Relaxed structures from a DFT study of interstitial H near the interface of SiO2 on Si0.75Ge0.25(110) strained to Si

They can include metastable forms and reference structures, such as a clean host or a free molecule. Learned potentials proposed many of the starting structures, and made any amorphous part.

A periodic cell (Ge24H7O73Si128, charge +1), relaxed in r2SCAN:
232
Lattice="10.8886 0 0 0 11.5491 0 -0.1192 0.8476 31.2664" pbc="T T T"
Si 1.509 4.105 0.542
Si 1.493 0.331 0.608
Si 7.934 2.168 0.624
Si 7.971 6.086 0.622
Si 1.466 7.909 0.644
Si 2.863 6.045 0.671
Si 2.728 9.891 0.693
Si 6.635 0.223 0.844
Si 2.899 2.211 0.766
Si 6.686 4.143 0.827
Si 6.716 8.043 0.836
Si 8.076 9.943 0.797
Si 9.498 2.21 2.444
Si 0.02 4.129 2.45
Si 0.007 0.311 2.496
Si 9.499 6.033 2.455
Ge 0.018 7.959 2.563
Si 9.544 9.932 2.611
Si 4.032 6.056 2.704
Si 3.991 9.912 2.682
Si 5.349 0.255 2.773
Si 4.049 2.189 2.779
Ge 5.404 4.13 2.8
Ge 5.397 8.002 2.786
Si 1.242 0.278 4.531
Si 8.162 2.201 4.452
Si 1.289 4.167 4.479
Si 8.202 6.052 4.482
Si 6.788 0.297 4.605
Ge 2.616 2.207 4.635
Si 6.859 4.136 4.647
Si 2.67 6.054 4.594
Si 1.303 7.951 4.6
Ge 2.647 9.909 4.624
Ge 8.187 9.911 4.59
Si 6.827 7.954 4.662
Si 5.46 0.265 6.547
Si 10.853 0.253 6.496
Ge 9.47 2.177 6.464
Ge -0.019 4.158 6.481
Si 5.472 4.151 6.544
Si 4.085 6.05 6.494
Si 9.5 6.096 6.452
Si -0.024 7.987 6.539
Ge 4.079 2.215 6.578
Si 5.436 7.979 6.561
Si 4.084 9.906 6.551
Si 9.515 9.897 6.566
Ge 8.127 6.071 8.409
Ge 1.348 0.275 8.457
Si 6.796 0.273 8.474
Si 2.704 2.229 8.518
Si 8.13 2.197 8.451
Si 1.337 4.115 8.464
Si 6.781 4.11 8.479
Ge 2.719 6.057 8.461
Si 1.34 8.002 8.466
Si 6.753 8.014 8.514
Si 2.738 9.881 8.488
Si 8.149 9.905 8.483
Si 4.019 2.211 10.449
Si 9.494 2.195 10.377
Si -0.009 4.095 10.393
Ge 5.423 4.133 10.445
Si 4.083 6.092 10.416
Ge 9.546 6.071 10.385
Si 0.022 8.026 10.423
Si 9.518 9.906 10.399
Si -0.03 11.827 10.424
Ge 5.406 11.82 10.425
Si 5.433 7.995 10.47
Si 4.039 9.87 10.456
Si 8.127 2.193 12.298
Si 1.327 4.111 12.333
Ge 2.687 6.074 12.342
Si 1.358 11.817 12.341
Si 2.688 2.199 12.378
Si 6.787 4.102 12.402
Ge 8.138 6.063 12.373
Si 1.319 8.029 12.398
Si 6.744 7.998 12.432
Si 2.717 9.909 12.41
Ge 8.164 9.905 12.37
Si 6.773 11.837 12.381
Ge 9.516 2.212 14.222
Si 4.058 2.179 14.293
Si -0.013 4.147 14.257
Si 5.43 4.076 14.325
Ge 4.107 6.068 14.333
Si 9.539 6.077 14.292
Si -0.013 7.992 14.348
Si 9.511 9.884 14.342
Ge 0.036 11.795 14.329
Si 5.428 11.839 14.311
Si 5.426 8.047 14.403
Si 4.039 9.936 14.388
Si 1.392 4.051 16.129
Si 2.772 2.164 16.246
Si 6.768 4.106 16.247
Si 2.637 5.989 16.199
Ge 8.117 6.058 16.204
Si 8.136 9.962 16.238
Si 6.776 11.857 16.235
Ge 8.232 2.211 16.259
Si 6.783 8.059 16.348
Si 1.344 11.846 16.342
Ge 1.298 7.982 16.382
Si 2.718 9.927 16.379
H 4.433 7.186 17.886
Si 0.184 4.194 18.084
Si 3.874 5.724 18.147
Si 9.527 5.948 18.079
Si 4.103 2.213 18.201
Si 9.662 2.332 18.194
Si 5.51 4.082 18.233
Si 9.42 9.986 18.177
Si 5.494 11.877 18.198
Si 10.664 7.986 18.273
Si -0.029 11.826 18.283
Si 5.486 8.255 18.365
Si 3.996 10.11 18.386
H 3.215 2.209 19.402
O 8.601 2.756 19.384
O 8.597 5.515 19.376
O 1.071 4.346 19.486
O 8.479 10.095 19.534
O 6.449 11.791 19.535
O 6.385 4.13 19.622
O 3.12 5.974 19.557
O 0.87 11.612 19.644
O 6.025 7.651 19.785
O 3.161 10.351 19.783
Si 7.972 4.136 19.963
Si 1.913 5.34 20.456
Si 0.298 7.949 20.55
Si 7.413 10.88 20.461
Si 1.789 10.687 20.608
O 1.033 6.567 21.012
O 1.127 9.268 20.991
H 9.875 7.996 21.22
O 6.594 9.724 21.247
Si 6.077 8.193 21.335
O 8.293 4.121 21.513
O 8.096 11.882 21.519
O 2.525 4.522 21.683
O 4.602 8.211 22.001
O 1.971 11.487 21.979
O 6.99 7.226 22.269
O 3.124 2.116 22.601
O 4.976 4.001 22.583
Si 3.384 3.703 22.76
Si 7.718 0.844 23.013
O 6.632 2.032 23.001
Si 8.745 4.613 22.969
O 9.189 6.179 22.998
Si 2.108 1.003 23.189
O 9.992 3.739 23.469
Si 8.102 7.29 23.479
Si 6.103 3.426 23.616
Si 4.43 8.344 23.616
O 8.408 8.886 23.637
O 0.735 1.718 23.654
O 9.06 1.286 23.763
O 7.386 4.391 23.84
O 7.02 11.177 23.78
O 3.195 9.294 23.984
Si 10.23 2.305 24.193
O 4.116 6.868 24.219
O 5.819 8.933 24.22
O 2.954 4.075 24.282
Si 7.224 9.723 24.411
O 2.706 11.791 24.487
O 0.782 10.112 24.824
O 7.832 6.866 25.037
H 0.333 9.274 24.951
Si 2.381 10.28 24.987
O 5.353 3.274 25.051
Si 3.911 3.81 25.577
O 10.129 2.541 25.795
Si 3.618 6.705 25.761
O 2.014 6.96 25.858
O 7.585 9.926 25.969
O 10.297 7.177 26.11
O 9.085 4.897 26.323
O 4.026 5.245 26.326
Si 8.819 6.492 26.277
H 6.689 0.721 26.482
O 3.266 2.694 26.527
O 2.851 10.019 26.517
O 4.383 7.862 26.576
Si 0.808 7.043 26.93
Si 9.462 3.453 26.957
Si 6.767 10.903 26.997
O 5.298 10.299 27.177
Si 4.071 9.285 27.288
O 8.12 2.816 27.61
O 8.143 7.054 27.626
O 1.37 1.321 27.785
O 0.864 5.766 27.888
O 1.012 8.317 27.886
Si 2.646 2.291 27.952
O 10.467 3.594 28.22
O 7.474 10.883 28.449
O 9.861 12.042 28.541
O 2.17 3.641 28.718
O 9.683 9.439 28.703
Si 0.786 4.471 28.829
O 3.854 8.894 28.846
O 3.733 1.493 28.851
O 7.381 4.967 28.914
Si 7.447 3.368 28.979
Si 7.43 6.566 28.986
Si 0.534 12.138 28.956
O 5.924 2.854 29.063
O 5.925 7.164 29.074
Si 0.357 9.195 29.057
O 1.11 10.63 29.126
Si 8.933 10.823 29.09
Si 4.769 7.999 29.848
Si 4.802 2.076 29.914
O 8.303 2.92 30.295
O 8.324 6.994 30.283
O 0.657 1.348 30.385
O 0.545 4.878 30.375
O 0.478 8.523 30.52
O 3.788 6.986 30.649
O 8.87 10.916 30.697
O 5.524 0.917 30.778
H 3.559 10.755 30.824
O 4.004 3.066 30.915
O 5.513 9.013 30.861
H 5.59 5.039 30.979

A periodic cell (Ge24H7O73Si128, net moment 1 μB), relaxed in r2SCAN:
232
Lattice="10.8886 0 0 0 11.5491 0 -0.1192 0.8476 31.2664" pbc="T T T"
Si 1.513 4.074 0.542
Si 1.508 0.324 0.6
Si 7.945 2.159 0.634
Si 1.475 7.896 0.635
Si 2.865 6.022 0.668
Si 7.971 6.075 0.672
Si 2.736 9.881 0.682
Si 6.647 0.213 0.846
Si 2.917 2.197 0.772
Si 6.69 4.129 0.844
Si 6.728 8.044 0.836
Si 8.099 9.941 0.799
Si 9.507 2.21 2.445
Si 0.029 4.126 2.445
Si 0.016 0.313 2.482
Si 9.515 6.034 2.471
Ge 0.033 7.961 2.556
Si 9.558 9.934 2.611
Si 4.03 6.057 2.7
Si 3.994 9.917 2.672
Si 5.361 0.252 2.771
Si 4.061 2.184 2.781
Ge 5.402 4.131 2.805
Ge 5.396 8.008 2.77
Si 8.167 2.212 4.446
Si 1.246 0.291 4.516
Si 1.298 4.175 4.468
Si 8.209 6.062 4.48
Si 6.799 0.305 4.599
Ge 2.623 2.215 4.629
Si 6.866 4.148 4.642
Si 2.674 6.065 4.59
Si 1.31 7.963 4.593
Si 6.833 7.965 4.635
Ge 2.65 9.923 4.61
Ge 8.195 9.92 4.581
Si 9.507 6.114 6.442
Si 5.469 0.285 6.535
Si 10.854 0.276 6.476
Ge 9.471 2.199 6.457
Ge -0.014 4.176 6.46
Si 5.48 4.173 6.535
Si 4.091 6.07 6.483
Si -0.02 8.007 6.526
Si 5.44 8.001 6.519
Si 4.091 9.929 6.528
Ge 4.092 2.236 6.565
Si 9.522 9.918 6.553
Ge 1.355 0.312 8.425
Si 8.129 2.228 8.444
Si 1.347 4.141 8.433
Ge 2.722 6.087 8.445
Ge 8.131 6.1 8.39
Si 1.348 8.034 8.445
Si 6.8 0.302 8.463
Si 2.716 2.258 8.497
Si 6.781 4.142 8.473
Si 6.758 8.045 8.455
Si 2.74 9.917 8.457
Si 8.155 9.937 8.463
Si -0.019 0.329 10.389
Ge 5.413 0.31 10.415
Si 4.021 2.246 10.433
Si 9.494 2.236 10.365
Si -0.002 4.128 10.35
Ge 5.414 4.175 10.432
Si 4.076 6.133 10.402
Ge 9.563 6.107 10.351
Si 5.425 8.038 10.381
Si 0.032 8.067 10.398
Si 4.034 9.915 10.42
Si 9.54 9.956 10.366
Si 8.12 2.259 12.286
Si 1.321 4.146 12.286
Ge 2.67 6.112 12.327
Ge 8.141 6.11 12.317
Si 6.781 8.065 12.278
Ge 8.193 9.967 12.329
Si 1.344 11.873 12.316
Si 6.787 0.34 12.369
Si 2.694 2.245 12.363
Si 6.782 4.16 12.381
Si 1.321 8.079 12.376
Si 2.714 9.968 12.373
Ge 9.469 2.301 14.241
Si 0.002 4.207 14.213
Si 9.528 6.115 14.241
Si 5.472 8.099 14.191
Si 4.089 2.236 14.266
Si 5.457 4.132 14.327
Ge 4.137 6.124 14.269
Si -0.026 8.023 14.313
Si 9.499 9.926 14.333
Si 4.056 9.981 14.326
Ge -0.023 11.883 14.279
Si 5.448 11.89 14.303
Si 1.526 4.251 15.978
Ge 8.099 6.111 16.144
Si 1.344 0.464 16.224
Si 2.814 2.307 16.216
Si 6.701 8.068 16.174
Si 8.076 9.972 16.208
Si 2.622 10.083 16.243
Ge 8.229 2.292 16.334
Si 6.732 4.176 16.302
Ge 1.286 8.078 16.331
Si 6.778 11.909 16.257
Si 3.161 6.589 16.386
H 3.221 5.427 17.34
Si 4.788 7.935 17.566
Si 0.358 4.358 17.949
Si 9.554 5.99 17.995
Si 9.879 2.416 18.148
Si 9.443 10.025 18.093
Si 4.123 2.276 18.211
Si 10.68 8.031 18.229
Si 3.891 10.047 18.209
Si 5.418 11.812 18.182
Si 0.037 11.855 18.18
Si 5.578 4.142 18.393
Si 4.857 6.282 19.168
O 1.324 4.56 19.29
O 8.627 5.484 19.271
H 3.167 2.218 19.357
O 9.084 2.796 19.543
O 8.576 10.148 19.483
O 6.32 11.552 19.538
O 6.664 3.722 19.572
O 0.91 11.607 19.557
O 3.113 10.208 19.67
O 3.378 6.164 19.85
Si 8.186 4.081 19.957
O 5.924 6.815 20.288
Si 2.062 5.443 20.437
Si 7.362 10.664 20.397
Si 0.294 7.956 20.513
Si 1.797 10.659 20.529
O 1.07 6.598 20.976
O 1.053 9.305 20.997
O 6.698 9.316 21.017
H 9.859 7.933 21.168
O 8.391 4.269 21.515
Si 6.053 7.901 21.464
O 7.939 11.667 21.523
O 2.482 4.491 21.669
O 2.036 11.483 21.893
O 4.603 8.249 22.103
O 3.125 2.109 22.622
O 4.968 4 22.551
O 6.897 7.126 22.61
Si 3.371 3.701 22.742
O 6.616 2.009 22.914
Si 7.661 0.783 22.965
Si 8.784 4.638 23.011
Si 2.109 0.964 23.14
O 9.219 6.202 23.173
O 10.015 3.725 23.494
O 9.041 1.265 23.63
O 0.715 1.651 23.607
Si 6.109 3.401 23.558
Si 8.098 7.27 23.672
Si 4.414 8.353 23.703
O 7.404 4.338 23.83
O 8.366 8.877 23.782
O 6.98 11.191 23.859
O 3.116 9.226 24.048
Si 10.209 2.25 24.14
O 2.971 4.085 24.275
O 4.151 6.855 24.28
O 5.748 9 24.371
Si 7.18 9.746 24.512
O 2.686 11.749 24.453
O 0.744 10.121 24.931
O 5.366 3.23 25
H 0.294 9.28 25.034
Si 2.352 10.267 25.025
O 7.812 6.835 25.21
Si 3.941 3.782 25.55
O 10.074 2.444 25.756
Si 3.651 6.664 25.809
O 2.044 6.888 25.914
O 10.329 7.136 26.132
O 7.566 9.979 26.062
O 4.078 5.196 26.343
O 9.131 4.846 26.36
Si 8.869 6.441 26.369
O 3.3 2.657 26.5
O 2.872 10.029 26.548
H 6.583 0.743 26.574
O 4.379 7.835 26.64
Si 9.482 3.376 26.944
Si 0.829 7.007 26.964
Si 6.73 10.932 27.089
Si 4.058 9.261 27.339
O 5.295 10.266 27.313
O 8.136 2.779 27.627
O 8.257 7.02 27.737
O 1.408 1.291 27.764
Si 2.681 2.267 27.927
O 0.84 5.75 27.95
O 1.02 8.304 27.895
O 10.521 3.505 28.184
O 7.48 10.945 28.52
O 9.89 12.048 28.542
O 2.205 3.622 28.686
O 9.686 9.452 28.703
O 3.76 1.473 28.839
Si 0.8 4.412 28.827
O 7.39 4.941 28.936
O 3.821 8.842 28.89
Si 0.567 12.13 28.944
Si 7.467 3.343 28.992
Si 7.461 6.537 29.044
O 5.944 2.831 29.072
O 5.958 7.151 29.092
Si 0.359 9.189 29.056
O 1.125 10.617 29.125
Si 8.957 10.843 29.11
Si 4.814 2.059 29.915
Si 4.785 7.97 29.865
O 8.326 2.903 30.307
O 8.345 6.957 30.344
O 0.701 1.353 30.364
O 0.546 4.786 30.38
O 0.472 8.517 30.519
O 3.828 6.941 30.677
O 8.926 10.924 30.72
O 5.528 0.902 30.786
H 3.565 10.75 30.812
O 4.01 3.054 30.905
O 5.529 9.005 30.856
H 5.61 5.033 30.983

A periodic cell (Ge24H7O73Si128, net moment 1 μB), relaxed in r2SCAN:
232
Lattice="10.8886 0 0 0 11.5491 0 -0.1192 0.8476 31.2664" pbc="T T T"
Si 1.493 4.099 0.548
Si 1.474 0.311 0.607
Si 7.96 6.087 0.63
Si 1.459 7.896 0.64
Si 7.913 2.164 0.658
Si 2.855 6.032 0.674
Si 2.721 9.879 0.685
Si 6.621 0.214 0.85
Si 2.865 2.197 0.788
Si 6.675 4.143 0.84
Si 6.698 8.039 0.836
Si 8.064 9.935 0.791
Si -0.004 0.291 2.493
Si 9.496 2.195 2.452
Si 0.012 4.117 2.452
Si 9.492 6.021 2.455
Ge 0.015 7.943 2.558
Si 9.535 9.913 2.602
Si 4.026 6.042 2.703
Si 3.984 9.894 2.672
Si 5.339 0.236 2.773
Si 4.04 2.172 2.784
Ge 5.394 4.116 2.807
Ge 5.392 7.988 2.787
Si 1.243 0.256 4.521
Si 8.164 2.18 4.454
Si 1.291 4.146 4.476
Si 8.203 6.03 4.48
Si 6.79 0.275 4.596
Ge 2.615 2.185 4.64
Si 6.86 4.115 4.646
Si 2.671 6.034 4.592
Si 1.303 7.929 4.594
Ge 2.646 9.886 4.611
Ge 8.188 9.888 4.584
Si 6.829 7.932 4.656
Si 9.508 6.066 6.444
Si 5.469 0.237 6.535
Si 10.861 0.226 6.487
Ge 9.48 2.152 6.458
Ge -0.008 4.131 6.478
Si 5.48 4.124 6.543
Si 4.092 6.023 6.488
Si -0.016 7.958 6.532
Si 4.094 9.878 6.526
Ge 4.088 2.187 6.576
Si 5.445 7.951 6.553
Si 9.525 9.869 6.554
Ge 1.363 0.242 8.442
Si 8.147 2.166 8.443
Ge 8.143 6.034 8.4
Si 6.816 0.241 8.454
Si 2.72 2.195 8.516
Si 1.354 4.082 8.458
Si 6.795 4.076 8.473
Ge 2.736 6.024 8.457
Si 1.355 7.968 8.453
Si 6.774 7.979 8.497
Si 2.754 9.847 8.456
Si 8.168 9.872 8.471
Si 4.045 2.169 10.44
Si 9.515 2.16 10.365
Si 0.018 4.056 10.389
Ge 5.445 4.093 10.44
Ge 9.568 6.028 10.371
Si 4.111 6.055 10.404
Si 0.042 7.983 10.411
Si 5.463 7.955 10.449
Si 4.071 9.83 10.402
Si 9.542 9.868 10.383
Si -0.009 11.792 10.409
Ge 5.436 11.784 10.401
Si 8.163 2.16 12.293
Si 1.377 4.064 12.316
Ge 2.73 6.028 12.335
Si 2.747 9.859 12.334
Si 1.392 11.771 12.313
Si 2.729 2.151 12.375
Si 6.808 4.06 12.398
Ge 8.166 6.013 12.358
Si 1.353 7.976 12.376
Si 6.778 7.954 12.408
Ge 8.191 9.863 12.351
Si 6.808 11.8 12.355
Ge 9.582 2.182 14.2
Si 4.1 2.132 14.297
Si 5.47 4.034 14.334
Si 0.081 4.107 14.259
Ge 4.141 6.034 14.329
Si 9.597 6 14.254
Si 0.017 7.927 14.325
Si 9.543 9.82 14.316
Si 4.06 9.876 14.288
Ge 0.06 11.739 14.292
Si 5.461 11.785 14.275
Si 5.474 7.997 14.377
Si 1.497 4.062 16.147
Ge 8.288 2.142 16.235
Ge 8.182 5.981 16.153
Si 2.7 9.868 16.227
Si 8.168 9.875 16.206
Si 6.852 11.784 16.154
Si 2.809 2.118 16.254
Si 6.819 4.021 16.257
Si 2.758 6.003 16.265
Si 6.835 7.931 16.326
Si 1.373 11.81 16.29
Ge 1.296 7.932 16.375
H 5.507 10.573 17.011
Si 4.401 9.848 17.823
Si 0.23 4.232 18.071
Si 9.552 5.956 18.07
Si 9.739 2.33 18.159
Si 5.506 3.964 18.219
Si 4.121 5.871 18.166
Si 9.406 10.031 18.175
Si 3.982 2.166 18.313
Si 5.449 7.784 18.272
Si 10.67 8.02 18.322
Si 0.042 11.827 18.257
H 2.915 2.65 19.246
O 8.587 5.473 19.326
Si 4.51 11.616 19.317
O 8.667 2.713 19.355
O 8.317 10.262 19.399
O 1.038 4.463 19.505
O 6.415 4.021 19.605
O 3.267 5.879 19.573
O 1.057 11.684 19.55
O 6.121 7.639 19.786
O 6.056 11.644 19.836
Si 8 4.08 19.92
Si 1.998 5.385 20.432
Si 0.645 8.143 20.507
Si 7.303 10.851 20.499
O 1.73 9.363 20.646
O 3.481 11.354 20.561
Si 1.912 10.972 20.727
O 1.254 6.711 20.988
Si 6.101 8.127 21.324
H 10.395 8.454 21.403
O 6.744 9.607 21.363
O 8.352 4.083 21.473
O 8.054 11.888 21.484
O 2.456 4.508 21.698
O 4.607 8.21 21.964
O 1.421 11.539 22.153
O 6.924 7.139 22.328
O 4.897 3.901 22.539
O 2.978 2.059 22.589
Si 3.301 3.642 22.739
Si 8.703 4.621 22.934
Si 7.715 0.837 22.987
O 6.635 2.026 23.002
O 9.173 6.181 22.977
Si 1.945 1.022 23.288
Si 8.067 7.255 23.49
Si 6.057 3.415 23.571
O 9.903 3.765 23.562
Si 4.41 8.339 23.572
O 8.375 8.849 23.647
O 9.073 1.267 23.72
O 7.302 4.436 23.748
O 7.027 11.175 23.774
O 0.725 1.85 23.914
O 3.153 9.272 23.933
O 4.1 6.868 24.198
O 5.772 8.951 24.219
Si 10.141 2.333 24.272
O 2.925 4.03 24.274
Si 7.196 9.712 24.39
O 2.645 11.751 24.497
H 0.327 9.167 24.855
O 0.747 10.03 24.859
O 5.341 3.27 25.027
Si 2.346 10.228 24.97
O 7.813 6.832 25.052
Si 3.896 3.79 25.557
Si 3.608 6.694 25.738
O 2.004 6.952 25.85
O 9.971 2.499 25.868
O 7.554 9.907 25.955
O 10.282 7.152 26.107
O 4.006 5.229 26.298
Si 8.797 6.487 26.294
O 9.033 4.892 26.383
O 3.275 2.679 26.533
O 2.845 9.972 26.492
H 6.661 12.251 26.476
O 4.382 7.83 26.576
Si 0.795 7.022 26.92
Si 9.385 3.449 27.022
Si 6.747 10.883 26.986
O 5.28 10.279 27.191
Si 4.061 9.254 27.278
O 8.133 7.072 27.641
O 8.046 2.812 27.669
O 1.358 1.308 27.774
Si 2.634 2.278 27.947
O 0.844 5.736 27.868
O 0.998 8.287 27.891
O 10.423 3.581 28.26
O 7.465 10.868 28.434
O 9.851 12.03 28.535
O 2.143 3.624 28.711
O 9.674 9.427 28.699
Si 0.762 4.457 28.83
O 3.831 8.873 28.838
O 3.712 1.482 28.861
Si 0.525 12.123 28.945
Si 7.396 3.386 29.03
O 7.373 4.985 28.95
Si 7.423 6.583 29
Si 0.347 9.18 29.05
O 5.866 2.902 29.104
O 5.916 7.172 29.08
O 1.102 10.614 29.108
Si 8.921 10.812 29.08
Si 4.749 7.994 29.849
Si 4.766 2.075 29.932
O 8.267 2.919 30.325
O 8.319 7.014 30.294
O 0.651 1.328 30.376
O 0.539 4.881 30.375
O 0.468 8.516 30.517
O 3.776 6.97 30.647
O 8.852 10.906 30.687
O 5.512 0.92 30.779
H 3.54 10.751 30.807
O 3.962 3.055 30.932
O 5.487 9.01 30.866
H 5.578 5.023 30.991

A periodic cell (Ge24H7O73Si128, charge +1), relaxed in r2SCAN:
232
Lattice="10.8886 0 0 0 11.5491 0 -0.1192 0.8476 31.2664" pbc="T T T"
Si 1.495 4.096 0.547
Si 1.472 0.308 0.602
Si 7.909 2.158 0.65
Si 7.955 6.081 0.626
Si 1.458 7.892 0.633
Si 2.855 6.029 0.67
Si 2.717 9.874 0.679
Si 6.618 0.207 0.841
Si 2.864 2.193 0.782
Si 6.671 4.136 0.834
Si 6.695 8.034 0.831
Si 8.062 9.928 0.786
Si 9.492 2.188 2.447
Si 0.008 4.109 2.449
Si -0.008 0.283 2.488
Si 9.489 6.013 2.451
Ge 0.011 7.936 2.551
Si 9.532 9.905 2.597
Si 4.024 6.035 2.7
Si 3.981 9.887 2.667
Si 5.336 0.228 2.767
Si 4.038 2.164 2.779
Ge 5.391 4.108 2.802
Ge 5.388 7.981 2.783
Si 8.159 2.171 4.449
Si 1.238 0.247 4.516
Si 1.287 4.137 4.473
Si 8.199 6.02 4.474
Si 6.787 0.265 4.589
Ge 2.61 2.175 4.633
Si 6.856 4.105 4.64
Si 2.665 6.024 4.587
Si 1.298 7.92 4.586
Si 6.826 7.922 4.65
Ge 2.64 9.877 4.604
Ge 8.184 9.879 4.577
Si 9.505 6.055 6.438
Si 5.462 0.226 6.527
Si 10.855 0.214 6.481
Ge 9.475 2.139 6.454
Ge -0.014 4.119 6.475
Si 5.474 4.112 6.535
Si 4.088 6.011 6.48
Si -0.021 7.946 6.525
Si 5.439 7.939 6.544
Si 4.089 9.866 6.518
Si 9.52 9.857 6.548
Ge 4.083 2.176 6.568
Ge 1.36 0.23 8.434
Si 8.139 2.152 8.441
Ge 2.73 6.008 8.449
Ge 8.136 6.019 8.392
Si 1.351 7.952 8.445
Si 2.746 9.834 8.447
Si 6.812 11.776 8.443
Si 2.716 2.182 8.509
Si 1.35 4.067 8.454
Si 6.789 4.062 8.465
Si 6.764 7.962 8.49
Si 8.159 9.855 8.462
Si 9.512 2.145 10.363
Si 4.038 2.159 10.437
Si 0.013 4.038 10.387
Ge 5.445 4.078 10.437
Si 4.095 6.029 10.401
Ge 9.563 6.009 10.36
Si 5.449 7.932 10.441
Si 0.035 7.963 10.4
Si 4.062 9.811 10.394
Si 9.541 9.851 10.367
Si -0.015 11.777 10.399
Ge 5.421 11.767 10.386
Si 8.158 2.148 12.295
Si 1.342 4.029 12.334
Ge 2.707 5.994 12.332
Si 2.721 9.836 12.315
Ge 8.192 9.84 12.333
Si 1.38 11.759 12.306
Si 6.819 11.784 12.319
Si 2.72 2.133 12.374
Si 6.806 4.05 12.396
Ge 8.174 5.999 12.355
Si 1.341 7.948 12.366
Si 6.779 7.932 12.388
Ge 9.526 2.128 14.242
Si 4.059 9.844 14.246
Si 5.425 11.758 14.209
Si 4.089 2.127 14.299
Si 5.466 4.021 14.33
Si 0.04 4.069 14.293
Ge 4.128 6.016 14.318
Si 9.593 5.99 14.264
Si 0.039 7.908 14.334
Si 5.475 7.969 14.35
Si 9.568 9.798 14.281
Ge 0.066 11.725 14.298
Si 6.855 11.628 16.038
Si 1.489 4.068 16.159
Ge 8.183 5.936 16.167
Si 8.225 9.779 16.191
Si 2.749 9.899 16.22
Si 2.808 2.13 16.265
Ge 8.205 2.078 16.314
Si 6.784 4 16.271
Si 2.759 6.009 16.26
Si 6.834 7.892 16.296
Si 1.381 11.818 16.296
Ge 1.324 7.95 16.395
H 5.686 10.959 17.096
Si 4.466 9.947 17.81
Si 0.227 4.231 18.085
Si 9.554 5.958 18.084
Si 9.727 2.319 18.195
Si 5.495 4.026 18.247
Si 4.105 5.936 18.172
Si 9.413 10.027 18.187
Si 3.957 2.233 18.338
Si 5.468 7.853 18.265
Si 10.681 8.02 18.342
Si 0.052 11.821 18.265
H 2.879 2.685 19.268
O 8.596 5.486 19.345
Si 4.542 11.702 19.339
O 8.671 2.727 19.39
O 8.296 10.293 19.373
O 1.041 4.467 19.511
O 1.08 11.67 19.54
O 6.42 4.048 19.615
O 3.232 5.945 19.559
O 6.134 7.683 19.77
O 6.087 11.722 19.845
Si 8.003 4.099 19.949
Si 1.994 5.399 20.442
Si 0.646 8.148 20.535
Si 7.316 10.888 20.508
O 3.504 11.332 20.537
O 1.748 9.355 20.643
Si 1.93 10.964 20.729
O 1.23 6.706 21.014
Si 6.113 8.152 21.324
O 6.729 9.645 21.346
H 10.398 8.485 21.422
O 8.343 4.104 21.497
O 8.089 11.901 21.494
O 2.496 4.517 21.679
O 4.618 8.212 21.958
O 1.446 11.546 22.144
O 6.957 7.165 22.302
O 4.921 3.903 22.539
O 2.993 2.065 22.566
Si 3.325 3.646 22.735
Si 7.739 0.845 23.003
O 6.666 2.04 23.004
Si 8.711 4.633 22.961
O 9.186 6.191 22.987
Si 1.966 1.032 23.283
Si 8.084 7.275 23.489
Si 6.073 3.419 23.585
O 9.913 3.765 23.561
Si 4.419 8.344 23.571
O 8.388 8.868 23.64
O 9.095 1.262 23.74
O 7.311 4.447 23.774
O 7.031 11.182 23.767
O 0.743 1.861 23.901
O 3.168 9.285 23.923
O 4.102 6.872 24.189
O 5.788 8.95 24.205
Si 10.162 2.338 24.281
O 2.936 4.029 24.264
Si 7.205 9.722 24.393
O 2.668 11.76 24.485
O 0.758 10.057 24.829
H 0.313 9.216 24.95
O 5.342 3.262 25.029
O 7.819 6.853 25.048
Si 2.357 10.239 24.963
Si 3.898 3.79 25.557
Si 3.611 6.696 25.732
O 2.007 6.952 25.844
O 9.996 2.511 25.873
O 7.559 9.918 25.955
O 10.286 7.159 26.106
O 4.012 5.232 26.289
Si 8.801 6.495 26.292
O 9.034 4.898 26.371
O 3.265 2.684 26.528
O 2.845 9.974 26.486
H 6.665 12.259 26.484
O 4.386 7.836 26.564
Si 0.801 7.025 26.918
Si 9.39 3.46 27.021
Si 6.748 10.889 26.99
O 5.28 10.284 27.18
Si 4.063 9.257 27.272
O 8.132 7.073 27.639
O 8.05 2.817 27.659
O 1.352 1.312 27.772
Si 2.629 2.281 27.946
O 0.852 5.742 27.87
O 1.004 8.295 27.881
O 10.419 3.596 28.264
O 7.462 10.862 28.439
O 9.846 12.029 28.535
O 2.142 3.625 28.713
O 9.676 9.425 28.694
Si 0.764 4.464 28.832
O 3.833 8.873 28.832
O 3.709 1.483 28.854
O 7.372 4.982 28.948
Si 0.521 12.124 28.943
Si 7.396 3.384 29.023
Si 7.422 6.58 28.997
Si 0.35 9.181 29.045
O 5.868 2.895 29.099
O 5.915 7.169 29.078
O 1.101 10.617 29.109
Si 8.921 10.807 29.079
Si 4.747 7.991 29.844
Si 4.765 2.071 29.925
O 8.266 2.914 30.32
O 8.316 7.01 30.292
O 0.645 1.329 30.376
O 0.54 4.886 30.377
O 0.472 8.51 30.509
O 3.773 6.969 30.643
O 8.855 10.897 30.687
O 5.508 0.914 30.774
H 3.541 10.745 30.805
O 3.963 3.05 30.93
O 5.482 9.006 30.865
H 5.571 5.019 30.989
